Calculated properties

a free-standing (111) film of 5 cation layers cut from monoclinic (P21/c) HfO2, with 3 HCl taken up on each face per 49 Å² cell; r2SCAN on r2SCAN+rVV10 geometries (remark: not checked against measurements; sensitive to the arrangement of H); absolute difference in E_vac between the top and bottom surfaces 0.05 eV
free-standing Hf0.5Zr0.5O2 slab (parent phase: tetragonal P42/nmc, orientation: (001), cation layers: 6), Miller indices referred to a 3.6 × 3.6 × 5.2 Å cell, alternating Hf and Zr planes, 1 O replaced by NH per 26 Å² cell on each surface; LDA on r2SCAN+rVV10 geometries (remark: not checked against measurements; sensitive to the arrangement of H); absolute difference in E_vac between the top and bottom surfaces 0.00 eV